Computed values

crystal	space group	method	size of the spin moment per platinum atom with spin-orbit interaction included [μB]	net spin moment with SOC [μB per formula unit]
ZnPtPd6	P4/mmm	DFT (r2SCAN)	0.00	0.00